| crystal | space group | case | theory | result |
|---|---|---|---|---|
| TiCo<sub>6</sub>Al<sub>6</sub> | Immm, orthorhombic | -1% biaxial strain in the (001) plane | DFT-PBEsol | near-Fermi-level density of states (DOS, window half-width ≈ 0.4 eV) 1.128 states/eV per atom; near-E<sub>F</sub> spin polarization -24.59 %; max. atomic spin moment m<sub>s</sub> 0.366 μB; strain-induced change in total energy 2.001 meV atom⁻¹; mean biaxial stress (tension positive) -2.927 GPa |
| TaS2 | P-6m2 | - | OFR2 | near-Fermi-level density of states (DOS, window half-width ≈ 0.4 eV) 0.641 states/eV per atom |
| Sr4MgZn3Ge4 | Imm2 | - | AM05 | near-Fermi-level density of states (DOS, window half-width ≈ 0.4 eV) 0.208 states/eV per atom |
| Ti8MnWCo2 | C2/m | - | BEEF-vdW | near-Fermi-level density of states (DOS, window half-width ≈ 0.4 eV) 1.346 states/eV per atom |